1. B at the coincidence interface of Cu(111) with bcc Ta(110), one solute atom per 0.78 nm², matched at 14:10 surface cells, rotated by 10.2°, Ta strained by 3.1% and -2.7%: RPBE (remark: the same calculation in r2SCAN missed its lab check; an idealized interface, with no sites tried inside the Ta; the conductor would break within itself first) Rice-Wang strengthening energy per solute atom (positive = strengthening, negative = embrittling), solute remaining on the Cu surface 1.64 eV
2. Na + In system (two neutral atoms in free space), lowest electronic state found, relative to the separate atoms: scalar-relativistic PBE0 (remark: not checked against measurements) pair potential V(r) at r = 0.5 Å 1049.2 eV, pair potential V(r) at r = 0.6 Å 595.6 eV, pair potential V(r) at r = 0.7 Å 361.7 eV, pair potential V(r) at r = 0.8 Å 232.2 eV, pair potential V(r) at r = 0.9 Å 151.9 eV, pair potential V(r) at r = 1 Å 96.67 eV
3. substitutional Co on the Cu sublattice at the (211) twin boundary in θ-CuAl2, one solute atom per 0.74 nm²: RPBE (remark: not checked against measurements) Rice-Wang change in work of separation per solute atom, solute at its most stable site on either fracture surface (negative if embrittling) 0.04 eV
4. clean β-Si3N4(0001) surface, band of the antisymmetric Si-N stretch of N bonded to Hf and two Si (3 modes per cell) at the reacting site after the step HfCl4 → HfCl3* + Cl*, 1.5 nm² cell: PBEsol (remark: not checked against measurements; the product may have lower forms) integrated IR absorption intensity per cell, polarised along the surface normal 50 km/mol
5. Si22C22O33H66 model of organosilicate glass (SiCOH) with a methyl-to-silicon ratio of 1, reaction Si-O + H2 → Si-H + H-O of one molecule with one Si-O bond, at one 1.63 Å bond picked as typical, with the attacked Si bonded to 3 O and 1 C, and the leaving O to 2 Si at an angle of 148° to the bond: transition-state theory on r²SCAN+rVV10 (remark: not checked against measurements; the glass is a bond-switching model; no tunnelling or back reaction) log10 of the pre-exponential factor in s⁻¹ at 25 °C, including the zero-point contribution 10.9, lg k at 400 °C (rate constant k in s⁻¹, reactant molecule already beside the bond) -9.2, log10 of the reaction rate per bond in s⁻¹ at 400 °C, in equilibrium with the gas at 1 bar -14.0, log10 of the pre-exponential factor in s⁻¹ at 400 °C, including the zero-point contribution 10.8, lg k at 900 °C (rate constant k in s⁻¹, reactant molecule already beside the bond) -0.8, log10 of the reaction rate per bond in s⁻¹ at 900 °C, in equilibrium with the gas at 1 bar -5.2
6. alpha-quartz SiO2 in P3221, S on O's site next to a vacancy of O, charge 0: r2SCAN (remark: such values missed their lab check; the frozen core may make Si's shifts 10 to 20% too large) initial-state Si 2p core-level binding energy shift relative to the pristine crystal for an atom 1.3 Å from the defect center -0.25 eV, initial-state Si 2p core-level binding energy shift relative to the pristine crystal for an atom 2.5 Å from the defect center -0.20 eV, initial-state Si 2p core-level binding energy shift relative to the pristine crystal for an atom 3.2 Å from the defect center 0.15 eV, initial-state Si 2p core-level binding energy shift relative to the pristine crystal for an atom 4.4 Å from the defect center 0.11 eV
7. MoO(NH2)Cl2 adsorbed on Mo/N-terminated β-Mo2N(001): rev-vdW-DF2 N–H bond length in the adsorbate 1.02 angstrom, Mo–O bond length in the adsorbate 1.82 angstrom
8. gaseous InBr3(OMe2)⁺, doublet, cation of: tribromo(dimethyl ether)indium: ωB97X-D3(BJ) zero-point vibrational energy 2.306 eV
9. Sc-for-Al and O-for-N co-substitution pair at the (21-30) 180° domain wall of wurtzite-structure AlN, an IDB* with a kink every 2½ cells, whose step moves those kinks, charge +1, defect at (0.333, 0.667, 0) and (-0.333, 0.333, 0) of the non-polar parent's cell, one defect per 123 Å² of wall: PBEsol on r²SCAN+rVV10 geometries (remark: not checked against measurements; uncorrected for its images' field, which can attract the wall) highest overall energy barrier for domain-wall motion past the defect in the easier direction 1.614 eV, overall migration barrier of the domain wall past the defect in the harder direction 1.661 eV
10. bare Mo(110) slab, reaction MoO2Br2 → MoO2Br* + Br* at a full inhibitor layer of acetic acid (bound by AcOH → C2H3O* + O* + ½ H2; 3.9 per nm²), 1.54 nm² cell, gas at 10 Pa: transition-state theory on optB88-vdW//r²SCAN+rVV10 (remark: not checked against measurements; an unconfirmed saddle; the product can fall back, so it assumes a further step that takes 1 s; with estimated vibrations) lg(r_net / s⁻¹) per site, competing pathways excluded, T = 250 °C 1.3, lg(r_net / s⁻¹) per site, competing pathways excluded, T = 400 °C 0.3, lg(r_net / s⁻¹) per site, competing pathways excluded, T = 550 °C -2.3
11. oxygen vacancy in amorphous gallium–zinc oxide (Ga:Zn atomic ratio 1:1), 162-atom sample no. 2: r²SCAN + transition-state theory (remark: a learned potential made the glass; not checked against measurements; corrected for the glass's own relaxation) log₁₀ D_eff (cm² s⁻¹) at 100 °C, accounting for trapping in charge state 0, with the Fermi level at the conduction-band minimum -24.5, log₁₀ D_eff (cm² s⁻¹) at 200 °C, accounting for trapping in charge state 0, with the Fermi level at the conduction-band minimum -19.7, log₁₀ D_eff (cm² s⁻¹) at 300 °C, accounting for trapping in charge state 0, with the Fermi level at the conduction-band minimum -16.7, log₁₀ D_eff (cm² s⁻¹) at 400 °C, accounting for trapping in charge state 0, with the Fermi level at the conduction-band minimum -14.6
12. dissociation of MoCl5* into MoCl4* and Cl* on Si-terminated hexagonal MoSi2(10-11): harmonic transition-state theory on RPBE//rev-vdW-DF2 (remark: the surface itself rearranges; it probably has a faster way to split) log₁₀ of the forward rate constant kf (s⁻¹) at 200 °C 10.9, log₁₀ of the forward rate constant kf (s⁻¹) at 300 °C 11.3, log₁₀ of the forward rate constant kf (s⁻¹) at 400 °C 11.6, log10 of the site-normalized backward rate constant in s⁻¹ at unit coverages, 300 °C 4.6, log10 of the reactive sticking coefficient at 300 °C 0.0
13. the gas-phase dissociative ionization e⁻ + CH2FCHF2 → CHF2 + CH2F⁺ + 2 e⁻, parent molecule: 1,1,2-trifluoroethane: B2GP-PLYP-D3(BJ)//ωB97X-D3(BJ) (remark: this method's mean absolute error is over its lab check's limit) 0 K thermochemical threshold energy 12.90 eV
14. GaN (gallium nitride) in P63mc, interstitial Cu atom at the (11-20) PSF, with a shift of 1/2[1-101], charge +1: r2SCAN (remark: not checked against measurements) defect–fault interaction energy at the energetically preferred fault site, negative if attractive -2.462 eV
15. c-silicon, substitutional platinum, with the pure elements as reservoirs: HSE06 (remark: a hybrid suits this metal reservoir poorly; not checked against measurements) E_form at the VBM (q = +1) 0.14 eV, E_form at the VBM (q = -1) 1.37 eV
16. the gas-phase dissociation InEt(hmds)⁺ → InEt + hmds⁺ (rearranged), hmds: bis(trimethylsilyl)amido: ωB97M-V//ωB97X-D3(BJ) (remark: not checked against measurements) ΔE_diss(0 K) 2.08 eV
17. MnP-type nickel monosilicide in Pnma, boron diffusing interstitially, path: the lowest for long-range travel along one line: PBEsol (remark: a rival form or path lies close; not checked against measurements) migration volume ΔVm = ∂Em/∂P 4.4 Å^3, strain derivative of the migration barrier for biaxial strain in the (001) plane (tensile positive) -22 meV/%, strain coefficient of the migration energy under uniaxial tension along [100] -32 meV/%
18. reaction SiIN(CH3)2* → SiN(CH3)2* + I* on Si-terminated ZrSi2(021) (axes c < a < b): RPBE//rev-vdW-DF2 barrier height from the adsorbed reactant to the transition state 0.18 eV
19. TaSi2 in P6422, (10-12) surface, outer planes as cut: Si/TaSi/Ta/TaSi at depths of 0.0/0.4/0.8/1.3 Å: r²SCAN+rVV10//rev-vdW-DF2 (remark: not checked against measurements) surface formation energy (at mid-range chemical potentials) 2.99 J m-2
20. amorphous oxide with a metal composition of In:Ga:Zn = 4:1:1, Ga atom (bonded to 5 O at 1.87 to 2.06 Å), defect-free, quenched sample 1: LAK on r²SCAN geometries (remark: such values missed their lab check; a learned potential made the glass) gallium-71 quadrupolar coupling C_Q 11.5 MHz
21. c-boron phosphide, oxygen dopant on a phosphorus site, with the pure elements as reservoirs: rev-vdW-DF2 with HSE06 band edges (remark: not checked against measurements) E_form (EF at midgap) 0.96 eV, preferred defect charge q with the electron chemical potential at mid-gap 0.00 e
22. RP-phase Ba2TiO4, (001) film at +2% biaxial strain, space group Cmcm, the ideal Ruddlesden-Popper cell's axes a ≤ b: PBEsol on r²SCAN+rVV10 geometries (remark: this method missed its lab check) a-axis high-frequency permittivity ε∞ 4.95, relative permittivity at optical frequencies for E ∥ b 4.95, high-frequency dielectric constant along c 4.97
23. gaseous MoCpH(CO)3, name: tricarbonyl(cyclopentadienyl)hydridomolybdenum: ωB97X-D3(BJ) minimum center–ligand bond length r(Mo–C) 1.980 angstrom, center-to-ligand d_max(Mo–C) 2.358 angstrom, center-to-ligand Mo-H separation 1.700 angstrom, minimum bond angle θ(C–Mo–C) 81 deg, widest C–Mo–C angle 105 deg, min ∠(C–Mo–Cp) 121 deg
24. polar Pca2₁ HfO2 containing Al on 12.5% of cation sites together with compensating O-site vacancies on 3.12% of O sites, (001) film at -2% biaxial strain, one quasi-random Hf28Al4O62 cell: r²SCAN+rVV10 (remark: a more distorted form of the stress-free polar phase is lower) volume per cation site 31.84 Å^3, mean polar shift of the anions from ideal fluorite positions 0.220 angstrom, σ∥ (mean in-plane stress, tensile positive) -8.3 GPa
25. GaAs(110), with one OH on each top Ga and one H on each top As, etch step *Ga + *AsH + HF(g) + HF(g) → *Ga-F + *AsH-H + HF(g) (HF splitting its H-F bond over Ga and AsH, with a second HF as the proton's relay), 1.35 nm² cell: ωB97M-V//r²SCAN+rVV10 (remark: not checked against measurements; a better way to the gas may need less; the surface is metastable, as it has a lower form) reaction energy of the product desorption step 0.47 eV
26. amorphous InGaZnO4 cooled from the melt at 3 K/ps, O atom (bonded to 2 In and 2 Zn; 3.53 Å from the defect) at an O vacancy (charge +2; the missing O was bonded to 1 In and 2 Ga; nearest metals Ga at 2.4 Å, Zn at 2.7 Å, Ga at 2.7 Å, In at 2.8 Å and Zn at 2.8 Å): HSE06 on r²SCAN geometries (remark: such values missed their lab check; a learned potential made the glass) ¹⁷O C_Q 2.30 MHz
27. Ir (iridium) in Fm-3m, interstitial carbon atom, most stable site, C next to 6 Ir: r2SCAN (remark: rough, from a coarse k-mesh) relaxation volume ΔV_rel 8.9 Å^3
28. the reaction Ni(iPr-amd)* → Ni(CH3CH(CH3)NC(CH3)NC(CH3)CH3)* + H* on Al/Ni-terminated NiAl(110), iPr-amd: N,N'-diisopropylacetamidinate: rev-vdW-DF2 length of the breaking C-H bond in the transition state 1.65 angstrom, absolute value of the transition-state imaginary frequency, frozen slab 657 cm^-1, net atomic Bader charges summed over the adsorbate in the transition state -0.47 e, E_ZPE(TS) − E_ZPE(IS) -0.20 eV
29. reaction [Sc(OH)2(H2O)4]⁺ (octahedral, singlet) → [Sc(OH)2(H2O)3]⁺ (trigonal bipyramidal, singlet) in water, balanced by liquid water: PBE0-D3(BJ)/SMD//B3LYP-D4 with no outer waters (remark: not checked against measurements; a structure keeps a stray imaginary mode) standard Gibbs free energy change at 25 °C 8.1 kJ/mol
30. aqueous cleavage of the Si-O bond of Si(OH)2-O in the ring Si(OH)2O(Si(OH)2O) (a cluster model of strained SiO2) by water (helped by H3PO4), 3 further explicit waters, etchant at 1 mol/L, associative path: B3LYP-D4/C-PCM (remark: this method missed its lab check) Gibbs free energy at 25 °C of the upper point relative to the lower point (points taken from the ωB97M-V barrier) 9.9 kJ/mol
31. H-atom loss on electron ionization of gaseous ReH4 (products: ReH3⁺ + H + 2 e⁻): B2GP-PLYP-D3(BJ)//ωB97X-D3(BJ) (remark: not checked against measurements) 0 K thermochemical threshold energy 10.44 eV
32. Ar + I system (two neutral atoms in free space), lowest electronic state found, relative to the separate atoms: scalar-relativistic Hartree-Fock (remark: not checked against measurements) pair potential V(r) at r = 3.25 Å 0.155 eV, pair potential V(r) at r = 3.5 Å 0.070 eV